Computed values

## beta-gallium oxide [C2/m, monoclinic], (V_{Ga} + Hf_{Ga}) complex, charge 0, spin 1, on the Ga site with 4 O at a mean 1.84 Å and the Ga site with 4 O at a mean 1.84 Å, about C2h symmetry, nucleus: Hf with 6 O at 2.06 Å, part of the defect, 3.68 Å from the atom with the most spin
r2SCAN on HSE06 geometries results
net spin on the atom (in its Voronoi cell): -0.001 electrons

## CH2CHCHCH adsorbed on the Rh (100) facet
optB88-vdW//rev-vdW-DF2 results
remark: the same calculation in rev-vdW-DF2 missed its lab check
formation energy (against CH4(g) and H2(g)): 2.64 eV

## a-Al2O3/a-In3GaZn2O8 stack, O atom (bonded to 3 Al at 1.83 to 1.93 Å; 4.7 Å from the defect's centre; 4.0 Å into the amorphous Al2O3 from the interface) at an O vacancy (charge +2; 0.4 Å into the amorphous Al2O3 from the interface) in a stack
PBEsol ΔSCF on HSE06 geometries results
remark: atoms' shifts narrowly missed their lab check; one small model of the interface; includes a wider rearrangement of the stack
final-state (screening) part of the O 1s shift (relative to the same atom without the defect): -0.01 eV

## amorphous HfO2 surface with F at an areal density of 6.7 atoms/nm², surface Hf atom (bonded to 4 O and F, and to 2 F of the adsorbate; 3.3 Å below the adsorbate-free surface's top heavy atom) beside reacted NF3 (split into NO (with O from the slab, with no bond to the surface) and 3 × F (on Hf)), surface coverage 0.84 nm⁻²
HSE06 ΔSCF on r2SCAN+rVV10 geometries results
remark: its lab check passed, but had no case like this; one small patch, and a learned potential made the glass; the surface is metastable, as it has a lower form; its calibration, in a metal, may not carry over; other products may be lower; less sure for a transition metal in a compound
core-level Hf 4f7/2 binding energy (from the vacuum level of the adsorbate-free surface, calibrated to one measured line): 22.27 eV

## rock-salt lead selenide, Fe_{Pb} center
r2SCAN+rVV10 with HSE06 band edges results
remark: such peaks were too low in GaN; this method missed its lab check on levels
emission peak if radiative (electron capture at charge +1): 0.31 eV

## amorphous InGaZnO4 (cooled at 270 K/ps), O atom (bonded to 1 In, 2 Ga and 1 Zn; 3.05 Å from the defect) at an O vacancy with one H 2.7 Å away (charge -1; as H on metal; the missing O was bonded to 1 In, 1 Ga and 1 Zn; the metals nearest to the vacant site are In at 1.3 Å, Ga at 1.6 Å, Zn at 2.7 Å, In at 3.1 Å and Ga at 3.4 Å)
r²SCAN results
remark: such values missed their lab check; a learned potential made the glass; metals trap two of the electrons, and in HSE06 such forms are almost never as stable as charge +1; the sign means little, as η is near 1
quadrupole coupling C_Q of ¹⁷O: -2.45 MHz
field-gradient asymmetry η: 0.97

## interstitial H atom beneath the Mo(100) surface, least tightly bound of 8 adsorbed H per cell (10.1 per nm²), incorporated at its most favorable site up to 2.15 Å into the slab, with the others kept on the surface
rev-vdW-DF2 results
vibrational frequency of H in the fixed host (lowest of three modes): 705 cm⁻¹
vibrational frequency of H in the fixed host (middle of three modes): 1464 cm⁻¹
vibrational frequency of H in the fixed host (highest of three modes): 1568 cm⁻¹

## amorphous In-Ga-Zn-O (In:Ga:Zn = 4:1:1), O atom (neighbours Zn at 1.94 Å (which has 3 O), In at 2.14 Å (6 O), In at 2.14 Å (6 O); 2.99 Å from the defect) at an O vacancy with one H 2.9 Å away (charge -1; as H on metal; the missing O was bonded to 3 In and 1 Zn; the metals nearest to the vacant site are In at 1.9 Å, In at 2.1 Å, Zn at 2.2 Å, In at 2.2 Å and In at 3.6 Å)
LAK on r2SCAN geometries results
remark: such values missed their lab check; a learned potential made the glass; it may ionize in a larger cell; metals trap two of the electrons, and in HSE06 such forms are almost never as stable as charge +1
quadrupole coupling C_Q of ¹⁷O: 2.70 MHz
field-gradient asymmetry η: 0.72